formula	space group	theory	result
Ca2Hf3O8	C2/m	HSE06 hybrid DFT	computed E_g^dir 5.96 eV
α-CdCrO4	-	HSE06 hybrid DFT	computed E_g^dir 3.50 eV; computed fundamental gap including spin–orbit effects 3.49 eV
HfV2O6	Pbcn	HSE06 hybrid DFT	computed E_g^dir 2.20 eV; density 6.84 g/cm^3; energy above the convex hull of competing phases 30 meV atom⁻¹
CdIn4P4S	R3m	HSE06 hybrid DFT	computed E_g^dir 1.25 eV
AgIn2AsSe2	I-4m2	HSE06 hybrid DFT	computed E_g^dir 0.54 eV; computed fundamental gap including spin–orbit effects 0.45 eV
BSe	R-3m	HSE06 hybrid DFT	computed E_g^dir 3.94 eV
MgZn2S3	Cc	HSE06 hybrid DFT	computed E_g^dir 3.73 eV
CaGeTe2	R-3m	HSE06 hybrid DFT	computed E_g^dir 2.08 eV